DFT results

BaVRuO6(11-20) (space group P312, #149), 7.7 Å thick / HSE12 (remark: not the ground state; doubtful: it includes the strain energy of another functional's geometry) / surface energy 0.26 J/m²
PtIn4(1 0 1) (space group P4/nbm, #125), 6.4 Å thick / GGA-PBEsol / surface energy 0.75 J/m²
iridium(III) fluoride(10-10) (space group R-3c, #167), 5.7 Å thick / r2SCAN+rVV10 (remark: doubtful: it includes the strain energy of another functional's geometry) / surface energy 1.74 J/m²
PtCu2(11-20) (space group P-3m1, #164), 4.0 Å thick / HSE (remark: doubtful: it includes the strain energy of another functional's geometry) / surface energy 1.84 J/m²
Sc3Se2S(1 0 0) (space group Immm, #71), 5.6 Å thick / N12 (remark: doubtful: it includes the strain energy of another functional's geometry) / surface energy 0.88 J/m²
IrIn2BiO8(0 1 0) (space group Cmmm, #65), 10.4 Å thick / MACE-MPA-0 (machine-learned potential) (remark: not the ground state) / surface energy 0.36 J/m²
SrCaGa2(0 1 0) (space group Amm2, #38), 8.2 Å thick / GGA-PBEsol / surface energy 0.73 J/m²
Cu2CdSiS3Se(0 1 0) (space group Cm, #8), 11.6 Å thick / HISS (remark: doubtful: it includes the strain energy of another functional's geometry) / surface energy 0.56 J/m²
SrRuIrSi2 (space group I-4m2), (100) surface, 12.5 Å film / MACE-MPA-0 (machine-learned potential) / surface energy 1.60 J/m²
Zr3As2(1 0 0) (space group Pnma, #62), 10.5 Å thick / r2SCAN+D3(BJ)-ATM / surface energy 1.81 J/m²
Ti3Zn2Ga(1 0 0) (space group Cmmm, #65), 7.9 Å thick / MACE-MPA-0 (machine-learned potential) / surface energy 1.62 J/m²
Be2Hf(11-20) (space group P6/mmm, #191), 7.5 Å thick / GGA-PBEsol / surface energy 2.77 J/m²